When monoclinic SnSiS2Se2 (space group C2, No. 5) is calculated with PBEsol, the computed energy band gap is 1.6 eV.

We ran HSE06 on cubic aluminum niobium oxide AlNbO4 (space group F-43m, No. 216) (lattice fixed to that of GaNbO4) and found that its computed energy band gap is 6.5 eV.